Simulation summary

compound, space group, system, theory, "closest palladium–tellurium distance, charge state 0 [Å]"
zinc-blende CdTe, F-43m, interstitial Pd, r²SCAN+rVV10, 2.75